an N vacancy near the interface of a SiO₂ layer on the polar faces of Al₀.₂₅Ga₀.₇₅N (1.3 Å into the Al0.25Ga0.75N from interface 1, the metal face, (0001), of Al0.25Ga0.75N against SiO2, total charge +2, reaction: H in the N vacancy → the vacancy + H on a nearby anion) was studied in HSE06 (remark: one path at one site in one model; may include a change elsewhere in the stack; not checked against measurements), where its E_a (forward) equals 1.47 eV, its back-reaction barrier, E_b,rev equals 2.18 eV and its total-energy change from initial to final state equals -0.72 eV.
Within LC-ωPBE, a Si dangling bond (backed by two Si and one O) near the interface of HfO2/SiO2 on Si(001) (0.5 Å into the Si from interface 4, the lower (001) face of Si against SiO2, total charge 0, reaction: Si• + H2 → Si-H + H) (remark: one path at one site in one model; the released atom ends up bonded, not free; the same calculation in HSE06 missed its lab check) is found to have an E_a (forward) of 1.00 eV.
Within HSE06, a Si dangling bond (backed by two Si and one Ge, a model of the Pb1 centre) near the interface of SiO₂ on biaxially strained Si₀.₇₅Ge₀.₂₅(001) (in-plane lattice constant of Si) (1.0 Å into the Si0.75Ge0.25 from interface 1, total charge 0, reaction: Si-H + HF → Si-F + H2) (remark: one path at one site in one model; the reactants have a lower arrangement; not checked against measurements) is found to have an E_a (forward) of 1.63 eV.
Within HISS, a-Al₂O₃/a-InGaZn₄O₇ interface with a nearby oxygen vacancy (6.7 Å into the amorphous InGaZn4O7 from interface 2, total charge 0, reaction: the O vacancy + H2 → 2 H on its cations) (remark: one path at one site in one model; not checked against measurements) is found to have an E_a (forward) of 0.91 eV.
Within r2SCAN, a C₃≡Si• centre near the nitrided SiO₂/4H-SiC interfaces on the polar faces (0.7 Å into the 4H-SiC from interface 1, the Si face, (0001), of 4H-SiC against nitrided SiO2, total charge +1, reaction: Si-H + H on an anion → bare Si + H2) (remark: one path at one site in one model; the same calculation in HSE06 missed its lab check) is found to have an E_a (forward) of 1.08 eV, a back-reaction barrier, E_b,rev of 0.08 eV and a total-energy change from initial to final state of 1.00 eV.
O vacancy near the amorphous HfO₂/amorphous SiO₂ interface (model 2) (1.2 Å into the amorphous SiO2 from interface 1, total charge 0, reaction: Si-Si + a free H atom → Si• + H-Si, or a bridge of H) was studied in r2SCAN+rVV10 (remark: one path at one site in one model; not checked against measurements), where its E_a (forward) equals 0.05 eV, its back-reaction barrier, E_b,rev equals 0.71 eV and its total-energy change from initial to final state equals -0.66 eV.
a-Al₂O₃/a-In₃GaZn₂O₈ interface with a nearby oxygen vacancy (1.4 Å into the amorphous Al2O3 from interface 2, total charge +2, reaction: H in the O vacancy + H on a nearby anion → the vacancy + H2) was studied in r2SCAN (remark: one path at one site in one model; the reactants have a lower arrangement; not checked against measurements), where its E_a (forward) equals 1.20 eV.
a regular Al-O bond near the interface of amorphous HfO2 on amorphous Al2O3 (0.3 Å into the amorphous Al2O3 from interface 2, total charge 0, reaction: Al-O + H2O → Al-OH + H-O) was studied in r2SCAN (remark: one path at one site in one model; not checked against measurements), where its E_a (forward) equals 0.88 eV, its back-reaction barrier, E_b,rev equals 0.07 eV and its total-energy change from initial to final state equals 0.81 eV.
a-HfO₂/a-In₃GaZn₂O₈ interface with a nearby oxygen vacancy (0.5 Å into the amorphous In3GaZn2O8 from interface 2, total charge +2, reaction: H in the O vacancy + H on a nearby anion → the vacancy + H2) was studied in r2SCAN (remark: one path at one site in one model; not checked against measurements), where its E_a (forward) equals 1.18 eV, its back-reaction barrier, E_b,rev equals 0.05 eV and its total-energy change from initial to final state equals 1.13 eV.
a vacant oxygen site near the boundary between the Al₂O₃ overlayer and gallium-terminated GaAs(001) (2.5 Å into the amorphous Al2O3 from interface 1, the upper cation-terminated (001) face of GaAs against Al2O3, total charge +1, reaction: H in the O vacancy → the vacancy + H on a nearby anion) was studied in r2SCAN (remark: one path at one site in one model; may include a change elsewhere in the stack; not checked against measurements), where its E_a (forward) equals 1.99 eV, its back-reaction barrier, E_b,rev equals 0.11 eV and its total-energy change from initial to final state equals 1.88 eV.
a Ge2O≡Si• center near the interface of HfO₂/SiO₂ with Si₀.₇₅Ge₀.₂₅(001) coherently strained to Si (0.4 Å into the Si0.75Ge0.25 from interface 4, the lower (001) face of Si0.75Ge0.25 against SiO2, total charge +1, reaction: Si-H + H on an anion → bare Si + H2) was studied in HISS (remark: one path at one site in one model; the reactants have a lower arrangement; the same calculation in HSE06 missed its lab check), where its E_a (forward) equals 1.04 eV and its total-energy change from initial to final state equals 0.35 eV.
normal Hf-O bond near the interface of a-HfO₂ on a-InGa₃Zn₂O₈ (3.0 Å into the amorphous HfO2 from interface 1, total charge 0, reaction: Hf-O + H2 → Hf-H + H-O) was studied in HSE06 (remark: one path at one site in one model; the reactants have a lower arrangement; not checked against measurements), where its E_a (forward) equals 0.41 eV.
Within r2SCAN, AsGaIn≡As• near Al₂O₃ on As-terminated In₀.₅Ga₀.₅As(001) (1.3 Å into the In0.5Ga0.5As from interface 1, the upper As-terminated (001) face of In0.5Ga0.5As against Al2O3, total charge 0, reaction: As• + H2 → As-H + H) (remark: one path at one site in one model; the released atom ends up bonded, not free; the reactants have a lower arrangement; not checked against measurements) is found to have an E_a (forward) of 0.98 eV.
a regular B-N bond near the interface of h-BN on monolayer WSe2 (1.9 Å into the h-BN from interface 1, total charge 0, reaction: among the atoms of B-N + H2, a step that breaks H-H and forms B-H and N-H) was studied in r2SCAN+rVV10 (remark: one path at one site in one model; a more direct path may be much lower; may include a change elsewhere in the stack; not checked against measurements), where its E_a (forward) equals 1.83 eV and its back-reaction barrier, E_b,rev equals 0.49 eV.
missing O atom near the interface of an Al₂O₃ film on GaN(0001) (4.8 Å into the amorphous Al2O3 from interface 1, the Ga face, (0001), of GaN against Al2O3, total charge 0, reaction: the O vacancy + H2 → 2 H on its cations) was studied in RPBE (remark: one path at one site in one model; not checked against measurements), where its E_a (forward) equals 1.08 eV, its back-reaction barrier, E_b,rev equals 1.92 eV and its total-energy change from initial to final state equals -0.84 eV.
Within LC-ωPBE, a Si dangling bond (backed by three Si) near the interface of Si2N2O on Si(001) (1.0 Å into the Si from interface 2, total charge 0, reaction: Si• + HF → Si-F + H) (remark: one path at one site in one model; a route with other bond changes is lower; the released atom ends up bonded, not free; an end point may not be fully relaxed; not checked against measurements) is found to have an E_a (forward) of 1.19 eV and a back-reaction barrier, E_b,rev of 1.77 eV.
Within HSE06, normal In-O bond near the interface of a-SiO₂ on a-InGaZnO₄ (1.8 Å into the amorphous InGaZnO4 from interface 1, total charge 0, reaction: among the atoms of In-O + HF, a step that breaks In-O, In-O, Zn-O, Zn-F, Zn-O and O-H and forms In-O, In-F, Zn-O, Zn-O and O-H) (remark: one path at one site in one model; a more direct path may be much lower; may include a change elsewhere in the stack; not checked against measurements) is found to have an E_a (forward) of 1.04 eV and a back-reaction barrier, E_b,rev of 1.18 eV.
Within r2SCAN, near-interface regular oxygen atom, a-HfO₂ on a-In₂O₃ (1.3 Å into the amorphous In2O3 from interface 1, total charge +1, reaction: O-H → H on another O, sought towards the channel's middle) (remark: one path at one site in one model; not checked against measurements) is found to have an E_a (forward) of 0.09 eV, a back-reaction barrier, E_b,rev of 0.57 eV and a total-energy change from initial to final state of -0.49 eV.
a regular Si-O bond near the interface of orthorhombic Hf0.5Zr0.5O2(100) on amorphous SiO2 (0.6 Å into the amorphous SiO2 from interface 1, total charge 0, reaction: among the atoms of Si-O + H2O, a step that breaks Hf-O, Hf-O and O-H and forms Hf-O and O-H) was studied in HISS (remark: one path at one site in one model; a more direct path may be much lower; not checked against measurements), where its E_a (forward) equals 1.93 eV and its back-reaction barrier, E_b,rev equals 0.41 eV.
a germanium dangling bond back-bonded to three germanium atoms near the interface of SiO₂ with Ge(001) (1.1 Å into the Ge from interface 2, total charge 0, reaction: Ge• + H2 → Ge-H + H) was studied in r2SCAN (remark: one path at one site in one model; a doubtful saddle; no saddle lies above both ends; not checked against measurements), where its E_a (forward) equals 1.53 eV.
Within r2SCAN, near-interface regular oxygen atom, a-Al₂O₃ on a-InGa₃Zn₂O₈ (6.5 Å into the amorphous InGa3Zn2O8 from interface 2, total charge +1, reaction: O-H → H on another O, sought towards the channel's middle) (remark: one path at one site in one model; the reactants have a lower arrangement; not checked against measurements) is found to have an E_a (forward) of 0.19 eV and a total-energy change from initial to final state of -0.24 eV.
Within HSE06, a-Al₂O₃/a-InGaZnO₄ interface with a nearby oxygen vacancy (0.6 Å into the amorphous Al2O3 from interface 1, total charge +2, reaction: H in the O vacancy + H on a nearby anion → the vacancy + H2) (remark: one path at one site in one model; not checked against measurements) is found to have an E_a (forward) of 1.43 eV, a back-reaction barrier, E_b,rev of 0.66 eV and a total-energy change from initial to final state of 0.77 eV.
Within HSE06, an N vacancy near the interface of a Si₃N₄ layer on the polar faces of Al₀.₂₅Ga₀.₇₅N (1.4 Å into the Al0.25Ga0.75N from interface 1, the metal face, (0001), of Al0.25Ga0.75N against Si3N4, total charge +1, reaction: the N vacancy + H2 → 2 H on its cations) (remark: one path at one site in one model; the start is hardly a minimum; not checked against measurements) is found to have an E_a (forward) of 0.01 eV and a total-energy change from initial to final state of -1.87 eV.
an S vacancy near the interface between amorphous SiO₂ and monolayer MoS₂, SiO₂ on top (1.5 Å into the monolayer MoS2 from interface 1, total charge +2, reaction: H in the S vacancy + H on a nearby anion → the vacancy + H2) was studied in r2SCAN+rVV10 (remark: one path at one site in one model; the H2 is bound to the site; not checked against measurements), where its E_a (forward) equals 0.27 eV, its back-reaction barrier, E_b,rev equals 0.08 eV and its total-energy change from initial to final state equals 0.19 eV.